First-principles data

VZn3Ga3 (space group R-3m), Ni substituting for Zn, 1 in 12
functional: r²SCAN
substitution energy: -0.26 eV

Al<sub>2</sub>BaPt<sub>2</sub> (space group Cmme), Al-site Zn (4-fold site), 1 in every 12 substituted
functional: r²SCAN
substitution energy: 0.53 eV

RhV<sub>15</sub> (space group Pm-3m), vanadium-site Ti (site 4 of 4), 1 in every 30 substituted
functional: r²SCAN
substitution energy: 0.27 eV

A15 Mo3Pt (space group Pm-3n), Bi substituting for Pt, 1 in 8
functional: r²SCAN+SOC
remark: doubtful
substitution energy: 2.38 eV